Calculated properties

According to SevenNet-0 (machine-learned potential), Mn2NiSe4 [Fd-3m, cubic] (under uniaxial strain of +1.5% in the [001] direction) has an energy relative to the unstrained cell of 0.843 meV/atom and a uniaxial stress, positive in tension of 1.002 GPa.
According to GGA-PBE, ordered In0.5Ga0.5As [R3m, rhombohedral] (-4.5% (0001) biaxial strain) has an energy relative to the unstrained cell of 43.02 meV/atom and a mean in-plane stress, positive in tension of -6.086 GPa.
According to rVV10, h-BN [P63/mmc] (-2.4% uniaxial strain along [1-100], other dimensions held) has an energy relative to the unstrained cell of 14.65 meV/atom and a uniaxial stress, positive in tension of -21.75 GPa.
According to GGA-PBE, HfBa2O4 [I4/mmm, tetragonal] (-3% axial strain along [001] at fixed cross-section) has an energy relative to the unstrained cell of 9.691 meV/atom and a uniaxial stress, positive in tension of -6.385 GPa.
At the MACE-MPA-0 (machine-learned potential) level, Pb3Sn3Si2 [P3m1, trigonal] (under uniaxial strain of +2% in the [1-100] direction) shows an energy relative to the unstrained cell of 1.578 meV/atom and a uniaxial stress, positive in tension of 0.755 GPa.
At the GGA-PBE level, V2LuYO8 [I-4m2, tetragonal] (+2% (001) biaxial strain) shows an energy relative to the unstrained cell of 6.782 meV/atom and a mean in-plane stress, positive in tension of 4.135 GPa.
At the MACE-MPA-0 (machine-learned potential) level, Co3PtGeSi3 [Pm, monoclinic] (+2.4% (001) biaxial strain) shows an energy relative to the unstrained cell of 12.64 meV/atom and a mean in-plane stress, positive in tension of 6.334 GPa.
According to r²SCAN, ordered Hf0.5Zr0.5N [Pmmn, orthorhombic] (+1% (001) biaxial strain) has an energy relative to the unstrained cell of 4.151 meV/atom and a mean in-plane stress, positive in tension of 5.744 GPa.
At the PET-OMAD-S (machine-learned potential) level, Li8GeO6 [P63cm] (+4.5% uniaxial strain along [1-100]) shows an energy relative to the unstrained cell of 6.611 meV/atom and a uniaxial stress, positive in tension of 4.918 GPa.
At the MACE-MPA-0 (machine-learned potential) level, MgCaF4 [Cmmm, orthorhombic] (under uniaxial strain of +3.6% in the [100] direction) shows an energy relative to the unstrained cell of 7.224 meV/atom and a uniaxial stress, positive in tension of 4.533 GPa.
According to PET-OMat-S (machine-learned potential), ordered Mg0.5Cd0.5S [R-3m, rhombohedral] (+1.5% (0001) biaxial strain) has an energy relative to the unstrained cell of 3.587 meV/atom and a mean in-plane stress, positive in tension of 1.941 GPa.
At the PET-OMAD-S (machine-learned potential) level, Ti2WNbO8 [P2/m, monoclinic] ((010) biaxial strain, ε_∥ = +2%, ε_⊥ = 0) shows an energy relative to the unstrained cell of 12.96 meV/atom and a mean in-plane stress, positive in tension of 9.171 GPa.
At the PET-MAD-S 1.6 (machine-learned potential) level, orthorhombic lithium magnesium nitride ((100) biaxial strain, ε_∥ = -4.5%, ε_⊥ = 0) shows an energy relative to the unstrained cell of 36.80 meV/atom and a mean in-plane stress, positive in tension of -14.22 GPa.
According to PET-MAD-S 1.6+D3(BJ) (machine-learned potential), Ca2Ge [Pnma] (-1.5% biaxial strain in the (001) plane) has an energy relative to the unstrained cell of 2.701 meV/atom and a mean in-plane stress, positive in tension of -1.085 GPa.
According to PET-OMAD-S (machine-learned potential), Li6SiMoO8 [Pm, monoclinic] (-1.5% (001) biaxial strain) has an energy relative to the unstrained cell of 1.855 meV/atom and a mean in-plane stress, positive in tension of -1.903 GPa.
According to MEAM (force field), NiCoFe [P3m1, trigonal] (+0.5% (0001) biaxial strain) has an energy relative to the unstrained cell of 0.610 meV/atom and a mean in-plane stress, positive in tension of 1.710 GPa.